Simulation summary

r²SCAN+rVV10 gives an F atom (in F6W; bonded to W; one of 2 alike) of reacted WF6 (split into F5W (on O and Zn) and F (on Zn)) on fluorinated wurtzite ZnO(10-10) (F coverage 11.9 nm⁻²) (surface concentration Γ = 0.75 nm⁻²) (remark: the surface is metastable, as it has a lower form; other products may be lower) a F-W bond distance of 1.84 Å and a z − z(top heavy atom of the adsorbate-free surface) of 1.8 Å.